{"compound": "amorphous In-Ga mixed oxide with a molar In-to-Ga ratio of 1:2", "system": "O atom (bonded to 2 In and 2 Ga at 2.00 to 2.20 Å), melt-quench model no. 1, without defects", "method": "LAK on r²SCAN geometries", "remark": "such values missed their lab check; a learned potential made the glass", "quadrupole coupling C_Q of ¹⁷O [MHz]": -1.59}
{"compound": "ordered Hf0.5Zr0.5O2", "space_group": "Pc, no. 7", "system": "gallium at the hafnium position, polar orthorhombic phase, Hf and Zr in alternate (001) planes, charge +1, spin 1, about C1 symmetry, nucleus: O with 1 Ga at 2.01 Å, 1 Zr at 2.35 Å and 1 Hf at 2.47 Å, with the most spin", "method": "DFT-HSE06", "remark": "a lower, rearranged state exists", "principal ¹⁷O hyperfine value (smallest in size) [MHz]": 36.0, "principal ¹⁷O hyperfine value (middle in size) [MHz]": 39.1, "principal ¹⁷O hyperfine value (largest in size) [MHz]": -156, "core-polarization part of the isotropic ¹⁷O hyperfine coupling [MHz]": 57.0}
{"compound": "SiHMe3 adsorbed on bare Co(0001)", "system": "adsorbed as the whole molecule, 1.19 per square nanometre", "method": "r²SCAN+rVV10", "remark": "at best metastable, as a reacted form is lower in r2SCAN+rVV10", "net Bader charge on the adsorbate [e]": -0.05, "work function change on adsorption [eV]": -0.21, "magnitude of the adsorbate's Hirshfeld spin moment [μB]": 0.03}
{"compound": "Si2Cl6 on clean Rh(111)", "system": "adsorbed as the whole molecule, 1.01 per square nanometre", "method": "vdW-DF2", "remark": "the same calculation in r2SCAN+rVV10 missed its lab check; at best metastable, as a reacted form is lower in r2SCAN+rVV10", "adsorption energy (negative if bound) [eV]": -0.56}
{"compound": "Si3N4", "system": "N primary knock-on atom (PKA), 182-atom β-Si3N4 supercell at 0 K, primary knock-on atom on a threefold axis with 3 Si nearest neighbours, launched roughly 3° off [0001], 87° from head-on with one of them, on a line missing the N atom 2.9 Å ahead by 0.1 Å", "method": "r²SCAN molecular dynamics", "remark": "not checked against measurements; from the kinematics of one head-on collision with a free atom", "minimum Xe ion energy to give the threshold recoil (for any lasting damage) [eV]": 47.1, "minimum electron energy to give the threshold recoil (for any lasting damage) [keV]": 95.7}
{"compound": "clean molybdenum (110) surface", "system": "reaction aniline → C6H6N* + H* (by C-H scission), 1.12 nm² supercell, gas pressure 10 Pa", "method": "transition-state theory on optB88-vdW//r²SCAN+rVV10", "remark": "r2SCAN+rVV10 missed its lab check on sticking probabilities; assumes that the H is carried off; with estimated vibrations", "log10 of the net rate per site in s⁻¹, ignoring competing reactions (150 °C)": 4.0, "log10 of the net rate per site in s⁻¹, ignoring competing reactions (250 °C)": 4.4, "log10 of the net rate per site in s⁻¹, ignoring competing reactions (350 °C)": 4.3, "log10 of the net rate per site in s⁻¹, ignoring competing reactions (450 °C)": 4.3}
{"compound": "SiF2I2 adspecies on the Si termination of NbSi2(10-12)", "method": "optB88-vdW//rev-vdW-DF2", "remark": "the same calculation in rev-vdW-DF2 missed its lab check", "adsorption energy (negative if bound) [eV]": -0.60, "formation energy (against HF(g), SiH4(g), HI(g) and H2(g)) [eV]": -4.50}
{"compound": "W segregated at the fcc Cu Σ5 (310)[001] symmetric tilt GB", "system": "taking the place of copper atoms, 1.24 solute atoms per square nanometre", "method": "DFT-r2SCAN", "shortest W-Cu distance [Å]": 2.63, "Bader charge of the W solute [e]": 0.66, "expansion normal to the boundary, relative to the clean one [Å]": 0.03}